## Cs3SrPb2F9 (P-3m1, No. 164)
hybrid DFT (HSE06) results
theoretical band gap: 5.27 eV

## ZnBr2·2H2O (Immm)
r²SCAN+rVV10 results
electrons per atom (filled shells, Br 4p): 5.6
band centre from the valence band top (filled shells, Br 4p): -1.03 eV

## CdH3SI3 (Pm, No. 6)
r²SCAN+rVV10 results
energy of formation: -0.32 eV/atom

## Mg2Al2Se5 (P-3m1, No. 164)
r²SCAN+rVV10 results
bulk modulus: 40 GPa

## Mg3Zn2Ga4 (C2/m, No. 12)
DFT (r2SCAN) results
remark: metallic, and in good metals electrons carry most of the heat
bulk over shear modulus: 2.53
longitudinal sound speed: 4.36 km/s
transverse sound speed: 2.22 km/s
mean sound speed: 2.49 km/s
Debye temperature: 283 K
minimum lattice thermal conductivity: 0.72 W/(m K)

## K3Mn2Br8 (R-3m)
hybrid DFT (HSE06) results
theoretical band gap: 0.00 eV

## La2Ir2AsPO2 (P4mm, No. 99)
DFT (r2SCAN) results
field gradient Vzz (O): 1.20 ×10²¹ V/m²
field gradient's asymmetry (O): 0.04
quadrupole coupling size (O): 0.746 MHz
highest NQR line (O): 0.224 MHz

## CuPd5Te8 (F-43m, No. 216)
r²SCAN+rVV10 results
wavelength (dip in reflectance): 610 nm
reflectance (dip in reflectance): 54 %

## CoNiIr2 (I-4m2, No. 119)
DFT (r2SCAN) results
sizes of spin moments (with spin-orbit coupling, Co): 1.88 μB
sizes of spin moments (with spin-orbit coupling, Ir): 0.09 μB

## K2SrNpO4 (P2/m)
r²SCAN+U results
field gradient Vzz (Sr): 9.81 ×10²¹ V/m²
field gradient's asymmetry (Sr): 0.61
quadrupole coupling size (Sr): 72.3 MHz
highest NQR line (Sr): 11.7 MHz

## Mn3Rh2Se8 (C2/m, No. 12)
DFT (r2SCAN) results
elastic constant (C44): 14.9 GPa
elastic constant (C55): 14.9 GPa
elastic constant (C66): 41.1 GPa
elastic constant (C15): 0.3 GPa
elastic constant (C25): 5.2 GPa
elastic constant (C35): 1.7 GPa

## Cu2MgMn4(PO4)6 (P1, No. 1)
r²SCAN+U results
energy of formation: -2.21 eV/atom